crystal, symmetry, case, theory, result
rhombohedral intermetallic Mg2Co3Ga, "R-3m, #166", -, r²SCAN, elastic constant C13 53.42 GPa; elastic constant C33 233.9 GPa; elastic constant C44 54.84 GPa; largest spin moment on one atom 1.609 μB; Poisson's ratio (Hill average) 0.257; longitudinal speed of sound in a polycrystal 5.948 km/s
tetragonal RbNaLiNiO2, "I-4m2, #119", on the lattice of KNaLiNiO2, PBEsol, density of states within about 0.2 eV of the Fermi level 0.753 states/eV per atom; spin polarisation near the Fermi level -100 %; largest spin moment on one atom 0.732 μB
Ba2ZrTaO6, Fm-3m, -, v2-sregTM, density of states within about 0.2 eV of the Fermi level 0.204 states/eV per atom
orthorhombic intermetallic LuZr4In, "Cmmm, #65", -, r2SCAN+SOC, calculated band gap 0.00 eV